Calculated properties

At the HSE06 level, LaPt2Al3 in P6/mmm shows a ΔEf of -1.1 eV per atom.

At the LDA level, CdSn3TeSSe2 in Amm2 (remark: doubtful: it includes the strain energy of another functional's geometry) shows a ΔEf of -0.4 eV per atom.

According to PBEsol, SrInF5 in P-1 has a ΔEf of -3.0 eV per atom.

According to r2SCAN, TaW4Mo in P-3m1 has a ΔEf of -0.1 eV per atom.

At the PBEsol level, Mg3Zr2TiPd6 in Immm shows a ΔEf of -0.7 eV per atom.

According to r2SCAN, Zr4LiCu in Cmmm has a ΔEf of 0.0 eV per atom.

According to HSE06, AlGa3SbAs3 in Pm has a ΔEf of -0.4 eV per atom.

At the HSE06 level, K2PdF3Cl in Amm2 shows a ΔEf of -2.1 eV per atom.

At the r2SCAN level, GdScO2 in R-3m shows a ΔEf of -3.1 eV per atom.

According to PET-OMAD-S (machine-learned potential), LaGa2Al4 in Cmmm has a ΔEf of -0.2 eV per atom.

According to PBEsol, Ti2VCN2 in Cm has a ΔEf of -1.0 eV per atom.

At the vdW-DF2 level, YRuSi in P-6m2 shows a ΔEf of -0.6 eV per atom.

According to RPA@r²SCAN, boron orthophosphate in F-43m has a ΔEf of -2.3 eV per atom.

According to HSE06, VHfCN in I-4m2 has a ΔEf of -1.0 eV per atom.

At the vdW-DF level, PBiO5 in C2/c shows a ΔEf of -1.4 eV per atom.

When SrCO3 (orthorhombic, Pnma) is measured, the formation enthalpy is -1232 kJ/mol. At the HSE06 level, strontium carbonate in C2/m shows a ΔEf of -2.3 eV per atom.

According to HSE06, BaPd2P2 in I4/mmm (remark: doubtful: it includes the strain energy of another functional's geometry) has a ΔEf of -0.8 eV per atom.

At the PET-OMat-S (machine-learned potential) level, Ca2PdAu in Fm-3m shows a ΔEf of -0.7 eV per atom.

At the PET-OMat-S (machine-learned potential) level, Ca6ZrS8 in Fm-3m shows a ΔEf of -2.0 eV per atom.

At the PBEsol level, PNS in P3_2 shows a ΔEf of -0.1 eV per atom.

At the PET-MAD-S 1.6+D3(BJ) (machine-learned potential) level, Ca2AgInTe4 in I-42m shows a ΔEf of -0.9 eV per atom.

At the PET-OMAD-S (machine-learned potential) level, K2NaLiZn2S4 in C222 shows a ΔEf of -1.0 eV per atom.

At the PBEsol level, HfZrTiN3 in P-6m2 shows a ΔEf of -1.8 eV per atom.

According to r2SCAN, Cd3MgS3Te in R3m has a ΔEf of -0.9 eV per atom.

According to HSE06, W2Ga in I4/mcm has a ΔEf of 0.3 eV per atom.

At the MACE-MPA-0 (machine-learned potential) level, Mg2In2IBr3Cl2 in Fmmm shows a ΔEf of -1.3 eV per atom.

At the LDA level, In3Ga2AsSb4 in R3m shows a ΔEf of -0.1 eV per atom.

At the LDA level, BaSiTe3 in P-1 shows a ΔEf of -0.7 eV per atom.

According to TM, ZrTiSi2 in Pmc2_1 has a ΔEf of -1.0 eV per atom.

According to MS0, HfNb2Al in P4/mmm has a ΔEf of -0.1 eV per atom.

According to r²SCAN+SOC, IrRhAl4 in C2/m has a ΔEf of -0.8 eV per atom.

According to r²SCAN+rVV10, CuAu2In4 in R-3m has a ΔEf of -0.2 eV per atom.